First-principles data

PBEsol run on Ni7Fe3 [C2/m] finished: frequency of the lowest Γ-point optical mode (negative values denote imaginary frequencies) = 133.8 cm-1
PBEsol run on GaZn2Co2 [P4/mbm] finished: frequency of the lowest Γ-point optical mode (negative values denote imaginary frequencies) = 86.88 cm-1
PBEsol run on SnAg5Sc6 [Immm] finished: frequency of the lowest Γ-point optical mode (negative values denote imaginary frequencies) = 31.09 cm-1
PBEsol run on PtBa2As2 [C2/m] finished: frequency of the lowest Γ-point optical mode (negative values denote imaginary frequencies) = 39.98 cm-1
MACE-MPA-0 (machine-learned potential) run on BaLa5Sb6 [C2/m] finished: frequency of the lowest Γ-point optical mode (negative values denote imaginary frequencies) = 64.76 cm-1
MACE-MPA-0 (machine-learned potential) run on Sn4NiPd [P4/mmm] finished: frequency of the lowest Γ-point optical mode (negative values denote imaginary frequencies) = 60.11 cm-1
PET-OMat-S (machine-learned potential) run on Ni7Pd3 [C2/m] finished: frequency of the lowest Γ-point optical mode (negative values denote imaginary frequencies) = 92.53 cm-1
PBEsol run on Fe5V4Nb [P4/mmm] finished: frequency of the lowest Γ-point optical mode (negative values denote imaginary frequencies) = 70.02 cm-1
PET-OMat-S (machine-learned potential) run on Ni4Co3Fe [R3m] finished: frequency of the lowest Γ-point optical mode (negative values denote imaginary frequencies) = 49.97 cm-1
PET-OMat-S (machine-learned potential) run on TiZr2C2 [C2/m] finished: frequency of the lowest Γ-point optical mode (negative values denote imaginary frequencies) = 167.4 cm-1
MACE-MPA-0 (machine-learned potential) run on IrLaSbO6 [P312] finished: frequency of the lowest Γ-point optical mode (negative values denote imaginary frequencies) = 106.4 cm-1
PBEsol run on Sr2Ag [Pnma] finished: frequency of the lowest Γ-point optical mode (negative values denote imaginary frequencies) = 36.43 cm-1
PBEsol run on AgCoZr4 [P4/mcc] finished: frequency of the lowest Γ-point optical mode (negative values denote imaginary frequencies) = 70.17 cm-1
PBEsol run on RhSrAs [P6_3/mmc] finished: frequency of the lowest Γ-point optical mode (negative values denote imaginary frequencies) = 62.30 cm-1
PBEsol run on Pt5V4Nb [P4/mmm] finished: frequency of the lowest Γ-point optical mode (negative values denote imaginary frequencies) = 53.14 cm-1
PBEsol run on Sc5Ir4Ga [P4/mmm] finished: frequency of the lowest Γ-point optical mode (negative values denote imaginary frequencies) = 56.08 cm-1
PBEsol run on TiMn2S4 [C2/m] finished: frequency of the lowest Γ-point optical mode (negative values denote imaginary frequencies) = 141.2 cm-1
SevenNet-l3i5 (machine-learned potential) run on RhCs2F4Cl2 [I4/mmm] finished: frequency of the lowest Γ-point optical mode (negative values denote imaginary frequencies) = -34.11 cm-1
PBEsol run on Ag2Au2AsF [Fdd2] finished: frequency of the lowest Γ-point optical mode (negative values denote imaginary frequencies) = 20.91 cm-1
MACE-MPA-0+D3(BJ) (machine-learned potential) run on SrO3 [Aea2] finished: frequency of the lowest Γ-point optical mode (negative values denote imaginary frequencies) = 82.08 cm-1
PBEsol run on NiMoB2 [P2_1/m] finished: frequency of the lowest Γ-point optical mode (negative values denote imaginary frequencies) = 154.6 cm-1
PET-OMat-S+D3(BJ) (machine-learned potential) run on TiCsTe2 [C2/c] finished: frequency of the lowest Γ-point optical mode (negative values denote imaginary frequencies) = 31.52 cm-1
PET-MAD-S 1.6 (machine-learned potential) run on Mg3SeTe2 [Cc] finished: frequency of the lowest Γ-point optical mode (negative values denote imaginary frequencies) = 44.10 cm-1
MACE-MPA-0 (machine-learned potential) run on GaAg2Y8 [C2/m] finished: frequency of the lowest Γ-point optical mode (negative values denote imaginary frequencies) = 41.50 cm-1
PET-OMAD-S (machine-learned potential) run on CdCu2GeS3Se [Cm] finished: frequency of the lowest Γ-point optical mode (negative values denote imaginary frequencies) = 53.39 cm-1
PBEsol run on CoRhTi4 [P4/mmm] finished: frequency of the lowest Γ-point optical mode (negative values denote imaginary frequencies) = 115.8 cm-1
PBEsol run on SnCaSr [F-43m] finished: frequency of the lowest Γ-point optical mode (negative values denote imaginary frequencies) = 119.5 cm-1
EAM (force field) run on CoPd3Ni3 [Imm2] finished: frequency of the lowest Γ-point optical mode (negative values denote imaginary frequencies) = 56.53 cm-1
PET-OMAD-S (machine-learned potential) run on Ru2V5 [C2/m] finished: frequency of the lowest Γ-point optical mode (negative values denote imaginary frequencies) = 138.9 cm-1
SevenNet-0 (machine-learned potential) run on Co5Mn [P4/mmm] finished: frequency of the lowest Γ-point optical mode (negative values denote imaginary frequencies) = 93.89 cm-1
PET-OMAD-S (machine-learned potential) run on Al6CuLa2Si4 [R-3m] finished: frequency of the lowest Γ-point optical mode (negative values denote imaginary frequencies) = 55.09 cm-1
PBEsol run on ordered In0.25Al0.75As0.75Sb0.25 [Cm] finished: frequency of the lowest Γ-point optical mode (negative values denote imaginary frequencies) = 46.65 cm-1